When CdMgPtSb in #216 is calculated with DFT-LDA, the volume is 19.0 Å³ per atom.
We ran evGW0@r2SCAN on Na₅CuSb₂ in #166 and found that its calculated band gap is 1.05 eV.